[a learned potential, quasi-harmonic to first order, on a structure that the potential relaxed and DFT didn't] Sc2ZrS5 [C2/m, monoclinic]: average Grüneisen parameter at room temperature from a machine-learning potential = 0.91, thermal pressure coefficient at room temperature from a machine-learning potential = 1.55 MPa/K
[a learned potential, quasi-harmonic to first order, on a structure that the potential relaxed and DFT didn't] Cu4Cd2Zn [R-3, rhombohedral]: average Grüneisen parameter at room temperature from a machine-learning potential = 2.19, thermal pressure coefficient at room temperature from a machine-learning potential = 6.00 MPa/K, linear thermal expansion coefficient along the a axis at room temperature from a machine-learning potential = 20.0 ×10⁻⁶ K⁻¹, b-axis CTE at room temperature (ML potential) = 20.0 ×10⁻⁶ K⁻¹, axial thermal expansivity (1/c)(dc/dT) at room temperature from an ML potential = 18.7 ×10⁻⁶ K⁻¹